r2SCAN+rVV10 predicts that the band of the torsion of OH bonded to Hf (one mode per cell) at the reacting site before the step Hf-O-H* + InMe3 → Hf-O-InMe2* + CH4 (earlier: HfCl4 binds at O-H and loses Cl as HCl, then H2O replaces the grafted group's Cl with OH, releasing HCl (three times)) on α-cristobalite SiO2(101) with 4.9 single silanols per nm² (1.6 nm² cell) (remark: not checked against measurements; less sure, as it couples to atoms that were held) has an infrared intensity per cell for polarization perpendicular to the surface of 24 km/mol.